DFT results

## gaseous SnMe4
PBE0-D3(BJ) results
interatomic distance between the central tin atom and the carbon atom of the ligand: 2.149 Å
IAO atomic charge at the Sn center: 1.19 e
Bader partial charge on the Sn centre: 1.61 e